Simulation summary

## fcc Al(100)/tetragonal BaTiO3(100) junction
r²SCAN+rVV10 results
shortest nearest-neighbor distance across the interface: 1.87 Å
interfacial dipole energy: -0.0118 eV

## tetragonal PrOBr(001)/tetragonal Rb2CaH4(001)
r²SCAN+rVV10 with HSE06 band edges results
remark: 4f levels left out
VBM of PrOBr relative to Rb2CaH4: -2.66 eV
CBM of PrOBr relative to Rb2CaH4: -1.70 eV

## Sc2Ti2V3W5B8C4 [Amm2, no. 38], partner: MgO(001)
DFT-r2SCAN results
W_ad on MgO(001) (r2SCAN): 0.88 J m⁻²

## orthorhombic InPO4(001)/hexagonal WSe2(0001)
r²SCAN+rVV10 with HSE06 band edges results
VBM of InPO4 relative to WSe2: -0.774 eV
CBM of InPO4 relative to WSe2: 2.34 eV

## rhombohedral AlF3(01-12)/trirutile ZnSb2O6(101) junction
r²SCAN+rVV10 results
work of separation W_sep: 1.55 J m⁻²
shortest nearest-neighbor distance across the interface: 1.78 Å
interfacial dipole energy: 1.69 eV

## orthorhombic Co2Si(001)/cubic GaSb(110) junction
r²SCAN+rVV10 results
shortest nearest-neighbor distance across the interface: 2.43 Å
interfacial dipole energy: 0.360 eV

## PbI2 on Sb2Te3
HSE06 with r²SCAN's spin-orbit shift results
calculated band gap of Sb2Te3: 0.718 eV
calculated band gap of PbI2: 2.54 eV

## antifluorite Li2O(111)/orthorhombic CaNb2O4(010) junction
r²SCAN+rVV10 results
work of separation W_sep: 1.82 J m⁻²
shortest nearest-neighbor distance across the interface: 1.86 Å
interfacial dipole energy: -0.715 eV

## AgMg(110)/NbN(001)
r²SCAN+rVV10 results
work of separation W_sep: 1.39 J m⁻²
W_ad (capped at 2γ_metal): 1.39 J m⁻²
equilibrium contact angle: 74.3 deg
interfacial distance: 2.58 Å

## HgZnSnO4 [P4122, no. 91], (0 0 1) face
DFT-r2SCAN results
IP: 6.15 eV

## fluorite CaF2(110)/rhombohedral CaCN2(01-12) junction
r²SCAN+rVV10 results
work of separation W_sep: 1.15 J m⁻²
shortest nearest-neighbor distance across the interface: 2.42 Å
interfacial dipole energy: -1.31 eV

## Ta6CN2 [P312]
r²SCAN+rVV10 results
magnetic moment: 0.00 μB per atom

## Fm-3m NaCl(100) on P42/mnm TiO2(100), fit 3
r²SCAN+rVV10 with HSE06 band edges results
VBM of NaCl relative to TiO2: 0.310 eV
CBM of NaCl relative to TiO2: 3.62 eV

## bilayer with SiH on top of SnS2
r²SCAN+rVV10 results
remark: unreliable, as it has next to no gap
binding energy per unit area: 8.05 meV Å⁻²
interlayer distance: 2.77 Å
interface dipole potential step: -0.00640 eV

## cubic CaO(100)/orthorhombic ScAlN2(010) [wurtzite (10-10)] junction
r²SCAN+rVV10 results
work of separation W_sep: 1.35 J m⁻²
shortest nearest-neighbor distance across the interface: 2.19 Å
interfacial dipole energy: -0.929 eV

## zinc-blende AlSb(110)/tetragonal AgGaS2(101)
r²SCAN+rVV10 with HSE06 band edges results
VBM of AlSb relative to AgGaS2: 1.13 eV
CBM of AlSb relative to AgGaS2: 0.412 eV